DFT results

rev-vdW-DF2 run on CH3O(ads) → HCHO(ads) + H(ads) on the Ir(111) surface (remark: not checked against measurements) finished: ΔEr (each adsorbed species calculated separately) = -0.37 eV
RPBE//rev-vdW-DF2 run on splitting of BH2OH* into co-products BH2* and OH* on the (0001) face of ruthenium (remark: not checked against measurements) finished: ΔEr (each adsorbed species calculated separately) = 0.89 eV
rev-vdW-DF2//r²SCAN+rVV10 run on hydroxylated α-Al2O3(0001), with 15.3 bridging OH per nm², reaction O-H* + O-WCl4* → (O)2WCl3* + HCl (later ligand exchange; following O-H* + WCl5 → O-WCl4* + HCl; the grafted W is bonded to one O of the surface), 1.37 nm² cell (remark: not checked against measurements) finished: ΔE_rxn (separated products) = 0.49 eV, ΔEr at the best site identified, products at infinite separation = 0.32 eV, reaction energy to the adsorbed products, before desorption = 0.07 eV, desorption energy E_des (gaseous product) = 0.42 eV
HSE06-D3(BJ)//r²SCAN+rVV10 run on monoclinic ZrO2(-111), hydroxylated (4.5 bridging OH per nm²), reaction [C4H9S]* + Ru(EtCp)2 → EtCp* + [C4H9S]Ru(EtCp)* (Ru(EtCp)2 = bis(ethylcyclopentadienyl)ruthenium) at a full inhibitor layer of butanethiol (bound by BuSH + OH* → C4H9S* + H2O; 3.0 per nm²), less one molecule per cell,, 1.33 nm² cell (remark: not checked against measurements; the separated products may be too high) finished: ΔE, separated reactants → separated products = 3.00 eV
r²SCAN on r²SCAN+rVV10 geometries run on a-SiCN:H with 21 at.% H (modeled as Si46N32C26H28), reaction Si-N + NH3 → Si-NH2 + H-N of one molecule with one Si-N bond, at one 1.86 Å bond picked as typical, with the attacked Si bonded to 2 N and 2 C, and the leaving N to 3 Si at angles of 117° and 128° to the bond (remark: the same calculation in r2SCAN+rVV10 missed its lab check on reaction energies; the glass is a bond-switching model; other bonds change too; this glass's gap and easiest reactions may be those of defects; counted from a lower form of the glass) finished: energy of the product minus that of the free molecule plus the empty glass = 1.37 eV
optB88-vdW//rev-vdW-DF2 run on reaction MoCp2* → Mo(Cp)* + (Cp)* on Si-terminated tetragonal MoSi2(112) (remark: this method puts whole depositions too far uphill; the surface itself rearranges) finished: ΔEr (each adsorbed species calculated separately) = -1.82 eV
r²SCAN+rVV10//rev-vdW-DF2 run on splitting of surface-bound MoI into adsorbed molybdenum and iodine atoms on Mo(111) (remark: this method puts whole depositions too far uphill) finished: ΔEr (each adsorbed species calculated separately) = -0.10 eV
rev-vdW-DF2//r²SCAN+rVV10 run on native copper oxide modeled as Cu2O(100) with 5.6 bridging OH nm⁻², reaction Ru(PhEt)(Et-chd) → C16H21Ru* + H* (by C-H scission; Ru(PhEt)(Et-chd) = (1-ethyl-1,4-cyclohexadiene)(ethylbenzene)ruthenium), 1.43 nm² cell (remark: not checked against measurements) finished: ΔEr for forming the adsorbed products from the non-interacting reactants = 0.40 eV
optB88-vdW//rev-vdW-DF2 run on bond cleavage in CHNH2* to yield NH2* and CH* on the Si-terminated HfSi(210) slab (bulk cell with b < c < a) (remark: not checked against measurements) finished: ΔEr (each adsorbed species calculated separately) = -0.37 eV
rev-vdW-DF2//r²SCAN+rVV10 run on otherwise clean Si0.5Ge0.5(001)-(2×1) coherently strained to Si (−2.0% strain), reaction PH* → P* + H* (decomposition of an adsorbed fragment; the group's H moves to a surface Ge atom that is bonded to its site) bridging neighbouring atoms of two dimers in one row (Si and Si), 2.36 nm² cell (remark: not checked against measurements; one random arrangement of the alloy; the reference surface relaxed to a lower form) finished: energy of the products relative to the reactants = 0.49 eV, ΔE_rxn, product at the best site found = -0.31 eV
rev-vdW-DF2//r²SCAN+rVV10 run on Si(100)-(2×1):Br with one Br on each dimer atom, etch step (*Si)2(*SiBr)SiBr + HBr(g) → (*Si)(*SiBr)SiBr2 + *SiH (HBr breaking the Si-Si back bond), 1.18 nm² cell (remark: not checked against measurements; other bonds change too; the product probably lies well above its usual form) finished: energy change from the separated reactants to the product = 1.03 eV
r²SCAN on r²SCAN+rVV10 geometries run on borophosphosilicate glass (BPSG) with 3 B and 2 P atoms per 14 Si atoms (Si28B6P4O75 cell), reaction Si-O + HF → Si-F + H-O of one molecule with one Si-O bond, at one 1.6 Å bond picked for a low transition state, with the attacked Si bonded to 4 O, and the leaving O to 2 Si at an angle of 138° to the bond (remark: the same calculation in r2SCAN+rVV10 missed its lab check on reaction energies; the glass is a bond-switching model) finished: energy of the product minus that of the free molecule plus the empty glass = -0.19 eV
rev-vdW-DF2 run on Co(cyclo[C(CHCH3)CHCHCHCH])* → Co* + cyclo[C(CHCH3)CHCHCHCH]* on Si-terminated CoSi2(111) (remark: this method puts whole depositions too far uphill) finished: ΔEr (each adsorbed species calculated separately) = 0.90 eV
optB88-vdW//r²SCAN+rVV10 run on clean TiN (100) facet, reaction MoO2Cl2 → MoO2Cl* + Cl* at a full inhibitor layer of 1-hexyne (bound by BuCCH → C6H9* + ½ H2; 5.6 per nm²), 1.78 nm² cell (remark: not checked against measurements) finished: ΔEr for forming the adsorbed products from the non-interacting reactants = -2.37 eV
rev-vdW-DF2 run on the reaction Ti(C2H5)I3* → TiI3* + C2H5* on Al-terminated Al3Ti(110) (remark: this method puts whole depositions too far uphill) finished: ΔEr (each adsorbed species calculated separately) = 0.06 eV
r²SCAN+rVV10//rev-vdW-DF2 run on dissociation of adsorbed Al(CH3)2Cl2 into Al(CH3)2Cl* and Cl* on Al-terminated θ-CuAl2(001) (remark: this method puts whole depositions too far uphill) finished: ΔEr (each adsorbed species calculated separately) = 0.05 eV